DFT results

formula  system  functional  theoretical gap of the thin slab with its surface states (before the step) [eV]  highest occupied level of the slab (before the step, relative to vacuum) [eV]  lowest unoccupied level of the slab (before the step, relative to vacuum) [eV]  theoretical gap of the thin slab with its surface states (at the transition state) [eV]  theoretical gap of the thin slab with its surface states (after the step, with any gaseous product gone) [eV]  highest occupied level of the slab (after the step, with any gaseous product gone, relative to vacuum) [eV]
β-Si3N4(0001) functionalized with 6.0 NH2 and 6.0 NH per square nanometer  reaction N-SiH3* + NH2 → N-SiH2* + NH3 (hydrogen abstraction by a radical; following N-H* + SiH3(NiPr2) → N-SiH3* + HNiPr2; the grafted Si is bonded to one NH of the surface), 1.50 nm² surface cell  HSE06-D3(BJ)//r2SCAN+rVV10  4.34  -5.14  -0.81  2.20  2.68  -4.69